Simulation summary

When a surface F atom (bonded to Hf, and to Zr of the adsorbate; level with the adsorbate-free surface's top heavy atom) beside intact adsorbed ZrCp(NMe2)3 on fluorinated monoclinic HfO$_{2}$($\bar{1}$11) surface (18.3 F/nm²) (adsorption density 0.76 nm⁻²) is calculated with HSE06 ΔSCF on r2SCAN+rVV10 geometries (remark: its lab check passed, but had no case like this; the surface is metastable, as it has a lower form; partly dissociated, with a bond stretched by over 18%; a bond of the surface opens), the F 1s core ionization energy (relative to the vacuum level of the surface with no adsorbate, calibrated using one experimental peak) is 692.16 eV.